Simulation summary

Formula  Space group  Case  Functional  Remark  Result
NbVRu3Si2  R3m, no. 160  -  SevenNet-0 (machine-learned potential)  -  volume 15.0 Å³ per atom
ScNbF8  Amm2, no. 38  -  LDA  doubtful: it includes the strain energy of another functional's geometry  formation energy -3.58 eV per atom
Cs2NaP  P63/mmc, no. 194  keeping the Rb2NaP lattice  SevenNet-0 (machine-learned potential)  -  shear modulus (Hill average) 6.32 GPa; Young's modulus (Hill average) 17.26 GPa; elastic constant C11 27.84 GPa; elastic constant C12 19.74 GPa; elastic constant C13 18.26 GPa; elastic constant C33 25.25 GPa
W2Pd3Pt3  C222, no. 21  -  r2SCAN+SOC  -  volume 15.0 Å³ per atom
Zr3PdSi3  C2/m  +3% biaxial strain in the (001) plane  r2SCAN  -  volume 17.9 Å³ per atom
ZrPt2S6  C2/m, no. 12  -  rev-vdW-DF2  -  calculated smallest direct gap 0.966 eV
Mn4TaNbO9  P3c1, no. 158  keeping the Mg4TaNbO9 lattice  PBEsol+DMFT  -  largest lasting moment of a d shell in the paramagnet 4.789 μB; largest instantaneous moment of a d shell 4.811 μB
SmYCo  Immm  -  SOGGA  doubtful  magnetic moment 1.99 μB per atom
FeCo10Ni  Pmm2, no. 25  -  OFR2  -  density of states within about 0.4 eV of the Fermi level 0.907 states/eV per atom; spin polarisation near the Fermi level -60.13 %; largest spin moment on one atom 2.544 μB
Hf3Ti2Se9Te  P3m1, no. 156  -  HSE06+D3(BJ)  doubtful: the average over energy may be far from the value at the Fermi level itself, and can even change the other way  density of states within about 0.4 eV of the Fermi level 0.160 states/eV per atom
Li8Ge  I4/mmm, no. 139  -  PBEsol  -  lowest optical phonon at the zone centre (negative if imaginary) 112.3 cm⁻¹
Ca2Pd2GaSn3  Cm  at 0.5 GPa  HSE12s  -  volume 22.0 Å³ per atom